Relaxed structures from a DFT study of randomly placed Cu atoms on Ir sites in Ir (Fm-3m); 5.8 per 100 lattice sites

They can include metastable forms, forms that only their symmetry keeps from distorting, and reference structures, such as a clean host or a free molecule. Many lattices were held, and may come from another functional. Learned potentials proposed many of the starting structures, and made any amorphous part.

A periodic cell (12 Cu and 196 Ir atoms), relaxed in PBEsol with the lattice free:
208
Lattice="3.8279 -9.556 9.5564 3.8223 -7.6489 -11.4693 13.3844 5.7331 0.0046" pbc="T T T"
Ir 17.204 -1.917 -11.461
Ir 5.736 -7.652 -9.562
Ir 11.47 -5.736 -9.555
Ir 9.572 -3.843 -9.563
Ir 15.289 -1.903 -9.552
Ir 7.636 -5.716 -9.542
Ir 13.384 -3.825 -9.546
Ir 17.196 -3.825 -9.548
Cu 7.673 -3.778 -7.668
Ir 5.751 -9.561 -7.639
Ir 9.567 -9.563 -7.639
Ir 11.459 -7.655 -7.645
Ir 3.823 -7.645 -7.637
Ir 7.662 -7.634 -7.636
Ir 5.746 -5.742 -7.637
Ir 9.548 -5.723 -7.636
Ir 13.37 -5.734 -7.642
Ir 17.203 -5.748 -7.638
Ir 11.458 -3.832 -7.648
Ir 15.305 -3.815 -7.638
Ir 13.356 -1.908 -7.647
Ir 15.291 -0.001 -7.635
Ir 5.748 -11.47 -5.735
Ir 9.576 -11.461 -5.736
Ir 7.657 -9.544 -5.723
Ir 11.463 -9.546 -5.737
Ir 5.739 -7.661 -5.746
Ir 13.378 -7.66 -5.741
Cu 9.564 -7.644 -5.73
Ir 17.216 -7.647 -5.729
Ir 3.826 -5.743 -5.73
Ir 7.644 -5.732 -5.739
Ir 11.464 -5.747 -5.725
Ir 15.298 -5.729 -5.716
Ir 5.747 -3.835 -5.744
Ir 9.554 -3.832 -5.735
Ir 13.375 -3.833 -5.735
Ir 17.216 -3.828 -5.729
Ir 7.646 -1.911 -5.729
Ir 11.461 -1.912 -5.741
Ir 15.286 -1.926 -5.725
Ir 13.386 -0.002 -5.728
Ir 15.295 1.904 -5.727
Ir 9.57 -13.384 -3.823
Ir 7.66 -11.463 -3.824
Ir 11.476 -11.468 -3.816
Ir 15.291 -11.466 -3.81
Cu 5.734 -9.558 -3.825
Ir 9.554 -9.552 -3.829
Ir 13.394 -9.564 -3.816
Ir 17.213 -9.56 -3.82
Ir 7.644 -7.653 -3.837
Ir 11.475 -7.665 -3.822
Ir 15.299 -7.655 -3.807
Ir 3.823 -7.646 -3.821
Ir 19.127 -7.639 -3.811
Ir 5.72 -5.747 -3.825
Ir 9.557 -5.732 -3.834
Ir 13.39 -5.741 -3.814
Ir 17.215 -5.734 -3.815
Ir 3.82 -3.835 -3.832
Ir 7.643 -3.832 -3.838
Ir 11.463 -3.824 -3.83
Ir 15.312 -3.815 -3.807
Ir 5.735 -1.919 -3.823
Ir 9.558 -1.914 -3.837
Ir 13.384 -1.908 -3.821
Ir 7.64 -0.019 -3.822
Ir 11.476 0.006 -3.82
Cu 15.297 -0.007 -3.806
Ir 13.39 1.909 -3.815
Ir 9.553 -15.286 -1.906
Ir 7.65 -13.381 -1.907
Ir 11.475 -13.375 -1.892
Ir 15.3 -13.381 -1.906
Ir 5.745 -11.466 -1.921
Ir 9.566 -11.469 -1.917
Ir 13.402 -11.473 -1.906
Cu 17.209 -11.482 -1.904
Ir 11.476 -9.568 -1.914
Ir 15.31 -9.564 -1.896
Ir 19.114 -9.566 -1.909
Ir 7.652 -9.546 -1.918
Ir 13.381 -7.662 -1.911
Ir 17.21 -7.655 -1.906
Ir 5.732 -7.646 -1.919
Ir 9.56 -7.643 -1.926
Ir 11.478 -5.757 -1.917
Ir 3.833 -5.734 -1.912
Ir 7.643 -5.727 -1.913
Ir 15.304 -5.738 -1.908
Ir 1.926 -3.815 -1.912
Ir 5.738 -3.821 -1.91
Ir 9.556 -3.831 -1.919
Ir 13.367 -3.827 -1.912
Ir 17.212 -3.825 -1.91
Ir 3.844 -1.907 -1.908
Cu 7.652 -1.92 -1.914
Ir 11.466 -1.909 -1.915
Ir 15.292 -1.913 -1.915
Ir 5.737 0.009 -1.904
Ir 9.562 -0.006 -1.908
Ir 13.376 0.001 -1.908
Ir 11.474 1.911 -1.905
Ir 13.376 3.811 -1.909
Ir 7.652 -15.287 0.002
Ir 9.565 -13.376 0.007
Ir 7.668 -11.462 -0.007
Cu 11.507 -11.483 0.031
Ir 15.279 -11.458 0.005
Ir 5.729 -9.57 -0.009
Ir 9.567 -9.56 -0.006
Ir 13.403 -9.558 0.019
Ir 17.196 -9.564 -0.004
Ir 7.647 -7.652 -0.007
Ir 11.49 -7.672 0.002
Ir 3.824 -7.647 -0.016
Cu 15.295 -7.647 -0.003
Ir 19.115 -7.645 0
Ir 13.39 -5.751 -0.003
Ir 5.727 -5.734 0.003
Ir 9.571 -5.728 0.001
Ir 17.208 -5.739 -0.004
Ir 3.823 -3.83 0
Ir 7.651 -3.823 0.016
Ir 11.477 -3.823 0.006
Ir 15.29 -3.818 0.001
Ir 1.909 -1.927 -0.004
Ir 5.735 -1.92 -0.002
Ir 9.569 -1.928 -0.004
Ir 13.385 -1.908 -0.003
Ir 3.831 0.018 0.006
Ir 7.646 -0.021 0.005
Ir 11.48 -0.001 0.008
Cu 15.291 0.001 -0.013
Ir 5.739 1.923 0.001
Ir 9.564 1.918 0.01
Ir 13.384 1.912 0.003
Ir 11.477 3.823 0.002
Ir 7.663 -13.383 1.911
Ir 5.743 -11.479 1.92
Ir 9.574 -11.472 1.915
Cu 13.352 -11.491 1.899
Ir 7.662 -9.562 1.911
Ir 11.468 -9.571 1.907
Ir 15.288 -9.562 1.91
Ir 5.747 -7.655 1.912
Ir 13.389 -7.661 1.91
Ir 17.202 -7.654 1.909
Ir 9.568 -7.648 1.913
Ir 3.824 -5.738 1.903
Ir 7.649 -5.735 1.9
Ir 11.472 -5.745 1.922
Ir 15.297 -5.733 1.907
Ir 1.916 -3.823 1.913
Ir 5.737 -3.825 1.911
Ir 9.558 -3.824 1.93
Ir 13.384 -3.828 1.912
Ir 17.214 -3.823 1.909
Ir 3.829 -1.91 1.913
Ir 7.643 -1.919 1.912
Ir 11.468 -1.915 1.918
Ir 15.294 -1.904 1.914
Ir 5.736 0.009 1.918
Ir 9.563 0 1.907
Ir 13.388 -0.001 1.911
Ir 11.474 1.923 1.922
Ir 7.674 -11.478 3.819
Ir 5.728 -9.564 3.832
Ir 9.564 -9.554 3.827
Ir 13.388 -9.549 3.835
Ir 11.473 -7.652 3.823
Ir 3.833 -7.639 3.815
Ir 7.648 -7.627 3.817
Ir 15.297 -7.649 3.809
Ir 5.739 -5.726 3.817
Ir 9.56 -5.737 3.828
Ir 13.38 -5.731 3.823
Ir 17.211 -5.747 3.812
Ir 3.845 -3.823 3.825
Cu 7.675 -3.823 3.844
Ir 11.458 -3.822 3.829
Ir 15.304 -3.819 3.821
Ir 9.551 -1.898 3.82
Ir 13.371 -1.913 3.823
Ir 11.468 0.003 3.826
Ir 15.303 0 3.814
Ir 5.755 -11.483 5.732
Ir 7.654 -9.545 5.742
Ir 5.742 -7.64 5.73
Ir 9.566 -7.627 5.733
Ir 13.382 -7.641 5.737
Ir 3.825 -5.733 5.736
Ir 7.646 -5.733 5.731
Ir 11.467 -5.727 5.743
Ir 15.303 -5.731 5.731
Cu 9.53 -3.814 5.716
Ir 17.216 -3.822 5.745
Ir 11.466 -1.912 5.742
Ir 15.296 -1.919 5.733
Ir 13.368 -3.828 5.754
Ir 5.736 -9.563 7.644
Ir 11.48 -7.668 7.649
Ir 3.825 -7.643 7.646
Ir 9.568 -5.732 7.646
Ir 7.643 -7.627 7.651
Ir 13.379 -5.739 7.65
Ir 15.293 -3.822 7.654

A periodic cell (12 Cu and 196 Ir atoms), relaxed in PBEsol with the lattice free:
208
Lattice="3.8246 -7.6512 -11.4743 -11.476 3.8235 -7.649 7.6502 11.4734 -3.8222" pbc="T T T"
Ir -1.925 3.813 -21.021
Ir -0.017 5.735 -21.038
Ir -5.739 -1.919 -19.116
Ir -3.835 0.021 -19.143
Ir -1.92 1.91 -19.122
Cu -3.818 3.829 -19.101
Ir -0.013 3.829 -19.121
Ir -1.916 5.746 -19.138
Ir 1.902 5.741 -19.138
Ir -0.005 7.647 -19.121
Ir -5.736 -3.824 -17.218
Ir -7.645 -1.909 -17.218
Ir -3.831 -1.916 -17.215
Ir -5.745 0.017 -17.238
Ir -1.912 0.011 -17.208
Ir 1.923 0.002 -17.201
Ir -3.831 1.908 -17.223
Ir -0.001 1.913 -17.207
Ir 3.84 1.908 -17.203
Cu -1.939 3.825 -17.241
Ir 1.903 3.815 -17.213
Ir 5.734 3.838 -17.208
Ir -3.826 5.743 -17.212
Ir -0.014 5.742 -17.215
Ir 3.825 5.723 -17.204
Ir -1.912 7.633 -17.207
Ir 1.912 7.636 -17.211
Cu -0.007 9.563 -17.209
Ir -3.817 -3.829 -15.3
Cu 0.005 -3.828 -15.293
Ir -5.75 -1.927 -15.298
Ir -1.922 -1.919 -15.302
Ir 1.914 -1.912 -15.296
Ir -7.653 0.006 -15.305
Ir -3.828 -0.008 -15.312
Ir -0.006 -0.009 -15.303
Ir 3.828 -0.008 -15.281
Ir -5.73 1.895 -15.302
Ir -1.916 1.911 -15.296
Ir 1.917 1.911 -15.292
Cu 5.76 1.907 -15.331
Ir -3.829 3.82 -15.321
Ir -0.003 3.822 -15.301
Ir 3.827 3.817 -15.289
Ir 7.66 3.82 -15.307
Ir -1.91 5.73 -15.298
Ir 1.909 5.733 -15.299
Ir 5.748 5.731 -15.291
Ir -3.834 7.635 -15.296
Ir 0.002 7.641 -15.298
Ir 3.826 7.647 -15.3
Ir -1.915 9.563 -15.299
Ir 1.91 9.561 -15.298
Ir 0.019 -5.757 -13.38
Ir -1.91 -3.833 -13.391
Ir 1.924 -3.833 -13.399
Ir -3.854 -1.909 -13.394
Ir 0.008 -1.931 -13.389
Ir 3.836 -1.923 -13.38
Ir 7.631 -1.896 -13.386
Ir -9.558 0.004 -13.382
Ir -5.75 -0.002 -13.385
Ir -1.906 -0.011 -13.391
Ir 1.922 -0.013 -13.38
Ir 5.73 0.009 -13.399
Ir -7.656 1.897 -13.369
Ir -3.837 1.904 -13.385
Ir 0.011 1.903 -13.39
Ir 3.842 1.896 -13.388
Ir 7.631 1.897 -13.416
Ir -5.748 3.822 -13.389
Ir -1.939 3.822 -13.407
Ir 1.913 3.816 -13.387
Ir 5.733 3.808 -13.39
Ir 9.56 3.825 -13.386
Ir -3.835 5.737 -13.384
Ir 0.002 5.74 -13.391
Ir 3.823 5.731 -13.383
Ir 7.655 5.73 -13.393
Ir -1.92 7.649 -13.392
Ir -5.745 7.655 -13.379
Ir 1.918 7.651 -13.392
Ir 5.728 7.656 -13.383
Ir -3.844 9.556 -13.392
Ir 0.002 9.574 -13.396
Ir -1.923 11.479 -13.384
Ir 3.819 -7.645 -11.476
Ir 1.919 -5.735 -11.47
Ir 0.004 -3.82 -11.487
Ir 3.82 -3.816 -11.473
Ir -1.917 -1.908 -11.488
Ir 1.929 -1.912 -11.482
Ir 5.743 -1.91 -11.505
Ir -7.652 0.002 -11.47
Ir -3.825 -0.005 -11.47
Ir 0.005 -0.006 -11.476
Cu 3.838 -0.003 -11.458
Ir -9.561 1.932 -11.472
Ir -5.743 1.905 -11.465
Ir -1.916 1.914 -11.477
Ir 1.923 1.909 -11.474
Ir 5.737 1.908 -11.487
Ir -7.656 3.819 -11.48
Ir -3.833 3.824 -11.473
Ir 0 3.825 -11.484
Ir 3.824 3.812 -11.473
Ir 7.646 3.792 -11.485
Ir -5.745 5.741 -11.463
Ir -1.9 5.725 -11.471
Ir 1.923 5.72 -11.462
Ir 5.745 5.726 -11.483
Ir 9.546 5.725 -11.462
Ir -0.003 7.65 -11.474
Ir 3.826 7.644 -11.465
Ir -3.833 7.654 -11.466
Ir 7.657 7.655 -11.482
Ir -5.737 9.571 -11.477
Ir -1.907 9.561 -11.484
Ir 1.913 9.557 -11.472
Ir -3.831 11.484 -11.456
Ir -0.005 11.473 -11.469
Ir -1.912 13.391 -11.477
Ir 1.912 -3.819 -9.554
Ir -3.832 -1.903 -9.554
Ir 0.004 -1.915 -9.565
Ir 3.83 -1.917 -9.567
Ir -5.741 0.002 -9.561
Ir -1.907 0.003 -9.556
Ir 5.752 -0.001 -9.559
Cu -7.655 1.912 -9.562
Ir -3.844 1.919 -9.561
Ir 0.011 1.907 -9.574
Ir 3.829 1.913 -9.556
Ir -9.566 3.833 -9.563
Ir -5.754 3.822 -9.555
Ir -1.916 3.823 -9.556
Ir 5.742 3.812 -9.562
Ir -7.667 5.73 -9.57
Ir -3.833 5.732 -9.56
Ir 0.004 5.739 -9.559
Ir 7.659 5.732 -9.551
Ir -1.921 7.638 -9.56
Ir 1.91 7.648 -9.552
Ir 5.746 7.642 -9.563
Ir -5.751 7.651 -9.561
Ir 0.007 9.563 -9.556
Ir -1.918 11.469 -9.563
Ir 1.913 11.472 -9.558
Ir 0.003 13.381 -9.571
Ir 1.916 -0.001 -9.55
Ir 1.904 3.824 -9.536
Ir 3.841 5.743 -9.537
Ir -3.827 9.551 -9.545
Ir 3.828 9.559 -9.538
Ir 0.005 0.004 -7.652
Ir 3.839 -0.011 -7.675
Ir 5.73 1.907 -7.653
Ir -7.65 3.83 -7.654
Ir -1.91 9.569 -7.651
Ir -1.909 -1.911 -7.647
Ir 1.906 -1.912 -7.644
Ir -3.82 -0.005 -7.63
Ir -5.733 1.904 -7.641
Ir -1.913 1.912 -7.649
Ir 1.914 1.912 -7.643
Ir -3.829 3.818 -7.629
Ir -0.002 3.819 -7.645
Ir 3.826 3.815 -7.645
Ir -5.755 5.745 -7.632
Ir -1.919 5.743 -7.643
Ir 1.92 5.744 -7.634
Ir 5.732 5.743 -7.639
Ir 0.003 7.647 -7.647
Ir -3.831 7.65 -7.641
Ir 3.832 7.653 -7.649
Ir 7.65 7.655 -7.65
Ir 1.92 9.549 -7.616
Ir 5.737 9.558 -7.64
Ir 0.006 11.477 -7.643
Ir 3.836 11.476 -7.645
Ir 1.919 13.379 -7.645
Ir 0.009 -1.911 -5.724
Ir -1.876 0.004 -5.738
Cu 1.931 0.001 -5.75
Ir -3.824 1.91 -5.726
Ir 0.004 1.917 -5.716
Ir 3.82 1.924 -5.718
Ir -5.736 3.822 -5.73
Ir -1.9 3.828 -5.732
Ir 1.909 3.813 -5.72
Ir -3.82 5.728 -5.732
Ir 0.009 5.749 -5.73
Cu 3.826 5.739 -5.737
Ir 1.921 7.636 -5.716
Ir 5.739 7.657 -5.727
Cu 3.807 9.556 -5.712
Ir 7.649 9.575 -5.744
Ir 5.753 11.481 -5.744
Ir 0.005 0.019 -3.821
Ir -1.916 1.915 -3.815
Ir 1.905 1.9 -3.836
Ir -0.008 3.831 -3.823
Ir 3.813 3.842 -3.809
Ir 1.92 5.734 -3.815
Ir 3.819 7.633 -3.814
Ir 5.724 9.559 -3.82
Cu 0.024 1.935 -1.91
Cu 1.88 3.787 -1.921

A periodic cell (12 Cu and 196 Ir atoms), relaxed in PBEsol with the lattice free:
208
Lattice="-0.002 11.4691 -7.6451 -0.002 -7.6474 -11.4695 -15.2971 0.0007 -0.0031" pbc="T T T"
Ir -15.298 1.918 -17.202
Ir -11.478 1.904 -17.209
Ir -7.659 1.905 -17.205
Ir -3.823 1.925 -17.209
Ir -13.388 3.82 -17.196
Ir -9.568 3.82 -17.208
Ir -5.741 3.827 -17.195
Ir -1.916 3.82 -17.203
Ir -13.371 -1.902 -15.296
Cu -9.536 -1.917 -15.264
Ir -5.763 -1.915 -15.279
Ir -11.463 0.008 -15.292
Ir -7.652 0.008 -15.288
Ir -3.837 -0.01 -15.291
Ir -0.004 0.004 -15.289
Cu -13.39 1.907 -15.296
Ir -9.569 1.896 -15.295
Ir -5.744 1.915 -15.297
Ir -1.908 1.911 -15.295
Ir -11.476 3.817 -15.288
Ir -7.646 3.83 -15.291
Ir -3.84 3.816 -15.283
Ir -0.012 3.821 -15.282
Ir -13.392 5.724 -15.301
Ir -9.552 5.731 -15.309
Cu -5.737 5.729 -15.295
Ir -1.926 5.74 -15.305
Ir -13.386 -3.824 -13.378
Ir -9.553 -3.838 -13.37
Ir -5.732 -3.813 -13.39
Ir -1.928 -3.841 -13.38
Ir -11.465 -1.92 -13.387
Cu -7.677 -1.916 -13.408
Ir -3.838 -1.919 -13.388
Ir -0.003 -1.913 -13.384
Ir -13.383 0.003 -13.388
Ir -9.566 0.01 -13.384
Ir -5.748 -0.008 -13.372
Ir -1.917 -0.003 -13.384
Ir -15.29 1.911 -13.386
Ir -11.477 1.914 -13.384
Ir -7.658 1.903 -13.382
Ir -3.838 1.903 -13.375
Ir -13.366 3.815 -13.376
Ir -9.559 3.822 -13.39
Ir -5.753 3.828 -13.36
Ir -1.935 3.824 -13.373
Ir -15.294 5.733 -13.395
Ir -11.467 5.733 -13.393
Ir -7.65 5.729 -13.383
Ir -3.843 5.736 -13.385
Ir -5.748 7.637 -13.386
Ir -11.478 -7.638 -11.473
Ir -7.641 -7.639 -11.462
Ir -3.834 -7.64 -11.472
Cu -1.915 -5.764 -11.49
Ir -13.389 -5.74 -11.467
Cu -9.559 -5.742 -11.469
Ir -5.736 -5.732 -11.456
Ir -11.463 -3.824 -11.473
Ir -7.65 -3.826 -11.488
Ir -3.827 -3.831 -11.477
Ir -0.016 -3.827 -11.473
Ir -13.365 -1.903 -11.467
Ir -9.559 -1.927 -11.486
Ir -5.753 -1.917 -11.471
Ir -1.925 -1.916 -11.468
Ir -15.293 -0.008 -11.479
Ir -11.469 0.011 -11.485
Ir -7.653 0.002 -11.471
Ir -3.838 -0.01 -11.472
Ir -13.384 1.917 -11.481
Ir -9.566 1.908 -11.486
Ir -5.746 1.912 -11.478
Ir -1.913 1.914 -11.472
Ir -15.289 3.825 -11.477
Cu -11.458 3.824 -11.464
Ir -3.849 3.826 -11.466
Ir -13.384 5.722 -11.477
Ir -9.556 5.728 -11.477
Ir -5.739 5.743 -11.479
Ir -1.921 5.732 -11.47
Ir -15.296 7.641 -11.472
Ir -11.466 7.627 -11.475
Ir -7.66 7.627 -11.48
Ir -3.835 7.639 -11.468
Cu -7.641 3.821 -11.444
Ir -11.469 -5.738 -9.564
Ir -7.648 -5.724 -9.562
Ir -3.827 -5.732 -9.563
Ir -0.014 -5.737 -9.563
Ir -13.399 -3.819 -9.579
Ir -9.552 -3.826 -9.578
Ir -5.733 -3.826 -9.552
Ir -1.918 -3.825 -9.568
Ir -11.458 -1.911 -9.556
Ir -7.649 -1.923 -9.551
Ir -3.836 -1.913 -9.551
Ir -0.001 -1.905 -9.563
Ir -13.388 0.012 -9.56
Ir -9.561 0.008 -9.554
Ir -5.739 0.019 -9.563
Ir -1.913 0.005 -9.559
Ir -15.297 1.912 -9.561
Ir -11.47 1.913 -9.56
Ir -7.664 1.89 -9.575
Ir -3.824 1.903 -9.565
Ir -9.541 3.818 -9.554
Cu -5.763 3.821 -9.586
Ir -1.932 3.824 -9.552
Ir -11.463 5.737 -9.57
Ir -0.008 5.736 -9.552
Ir -7.649 5.758 -9.568
Ir -13.392 7.635 -9.567
Ir -9.559 7.645 -9.56
Ir -5.734 7.647 -9.552
Ir -11.469 9.553 -9.566
Ir -7.656 9.561 -9.566
Ir -3.816 9.559 -9.554
Ir -0.016 9.553 -9.56
Ir -13.396 3.828 -9.548
Ir -3.842 5.732 -9.542
Ir -1.919 7.653 -9.549
Ir -15.296 -3.822 -7.654
Ir -11.465 -3.832 -7.653
Ir -13.377 -1.918 -7.662
Ir -9.552 -1.922 -7.65
Ir -1.924 -1.92 -7.655
Ir -11.463 3.827 -7.665
Ir -7.643 3.821 -7.681
Ir -7.647 -3.837 -7.639
Ir -3.828 -3.837 -7.648
Ir -5.741 -1.93 -7.643
Ir -11.47 -0.001 -7.644
Ir -7.641 0.014 -7.639
Ir -3.832 0.007 -7.641
Ir -0.006 -0.01 -7.642
Ir -13.386 1.911 -7.649
Ir -9.556 1.914 -7.646
Ir -5.732 1.914 -7.65
Ir -1.918 1.906 -7.639
Ir -3.831 3.821 -7.64
Ir -0.007 3.821 -7.643
Ir -13.381 5.738 -7.642
Ir -9.557 5.739 -7.641
Ir -5.742 5.73 -7.635
Ir -1.925 5.73 -7.624
Ir -11.479 7.65 -7.647
Ir -7.644 7.649 -7.648
Ir -15.295 7.655 -7.643
Ir -3.831 7.653 -7.64
Ir -13.383 9.563 -7.644
Ir -9.565 9.574 -7.642
Ir -5.738 9.57 -7.643
Ir -1.913 9.582 -7.649
Ir -5.753 3.82 -5.759
Ir -13.385 -3.822 -5.737
Ir -9.554 -3.817 -5.735
Ir -1.921 -3.82 -5.735
Ir -15.296 -1.914 -5.731
Ir -11.464 -1.909 -5.742
Cu -7.648 -1.91 -5.741
Ir -3.835 -1.915 -5.726
Ir -13.387 -0.008 -5.737
Ir -9.557 -0.009 -5.739
Ir -5.737 -0.006 -5.736
Ir -1.915 -0.004 -5.723
Ir -15.296 1.905 -5.725
Ir -11.473 1.911 -5.728
Ir -7.644 1.902 -5.727
Ir -3.836 1.906 -5.724
Ir -13.369 3.82 -5.746
Ir -9.554 3.826 -5.743
Ir -1.922 3.806 -5.731
Ir -15.294 5.74 -5.735
Ir -11.467 5.749 -5.725
Ir -7.653 5.745 -5.714
Ir -3.839 5.732 -5.726
Ir -9.566 7.643 -5.742
Ir -5.74 7.642 -5.736
Ir -1.915 7.647 -5.734
Ir -13.386 7.65 -5.733
Ir -13.381 -1.913 -3.822
Ir -9.55 -1.9 -3.828
Ir -5.743 -1.919 -3.834
Ir -1.916 -1.926 -3.824
Ir -11.47 0.002 -3.819
Ir -7.647 0.005 -3.818
Ir -3.824 0.014 -3.812
Ir -0.004 0.004 -3.815
Ir -13.385 1.919 -3.822
Ir -9.559 1.93 -3.812
Ir -5.734 1.925 -3.819
Ir -1.923 1.914 -3.8
Ir -11.456 3.836 -3.834
Ir -7.639 3.817 -3.825
Cu -3.828 3.837 -3.835
Ir -0.021 3.822 -3.826
Ir -1.911 5.739 -3.825
Ir -13.393 0.004 -1.914
Ir -9.562 0.001 -1.906
Ir -5.723 -0.007 -1.919
Cu -1.914 0.032 -1.891
Ir -15.293 1.917 -1.911
Ir -11.465 1.923 -1.914
Ir -7.641 1.919 -1.908
Ir -3.824 1.929 -1.92
Ir -15.29 0.002 -0.004
